gray antimony (Sb), -0.75% uniaxial strain along [0001]
functional: GGA-PBE
remark: doubtful: the k-mesh, or the interpolation on it, may be too coarse
density of states within about 0.2 eV of the Fermi energy: 0.063 states/eV per atom

trigonal ordered ZrSe0.5Te1.5 (No. 156)
functional: DFT-LDA
remark: doubtful
density of states within about 0.2 eV of the Fermi energy: 0.350 states/eV per atom